When a neutral In antisite on the As site (site 1 of 2) in InAl$_3$NAs$_3$ [#8] (relative to the pure elements, supercell of 32 atoms) is calculated with PBE+D3(BJ) (remark: doubtful: it includes the strain energy of another functional's geometry), the formation energy is 2.41 eV.
We ran PBEsol on a neutral Si vacancy (next to 4 Si and 8 Ti) in NbTi3Si4 [Pmmm] (32-atom cell, from the pure elements) and found that its formation energy is 2.30 eV.
We ran PET-OMat-S (machine-learned potential) on a neutral Mg antisite on the Cd site (site 2 of 5) in ordered Mg$_{0.375}$Cd$_{0.625}$Se$_{0.25}$Te$_{0.75}$ [#160] (relative to the pure elements, supercell of 48 atoms) and found that its formation energy is -0.86 eV.
When a neutral vacant K site in orthorhombic perovskite potassium niobium oxide (relative to the pure elements, supercell of 30 atoms) is calculated with PBEsol, the formation energy is 4.55 eV.
We ran PBEsol on a neutral vacant In site (site 1 of 5) in ordered InAs$_{0.6}$Sb$_{0.4}$ [#8] (relative to the pure elements, supercell of 30 atoms) and found that its formation energy is 2.04 eV.
We ran SevenNet-0 (machine-learned potential) on a neutral vacant Al site (site 1 of 3) in ordered In$_{0.5}$Al$_{0.5}$N [#156] (relative to the pure elements, supercell of 36 atoms) and found that its formation energy is 7.57 eV.
When a neutral Au antisite on the Zn site in AuLiZn$_2$ [#225] (relative to the pure elements, supercell of 32 atoms) is calculated with PBE, the formation energy is 0.07 eV.
When a neutral O interstitial defect in lanthanum hexaboride [#221] (supercell of 28 atoms, under boron-rich conditions) is calculated with MACE-MPA-0 (machine-learned potential), the formation energy is -0.49 eV.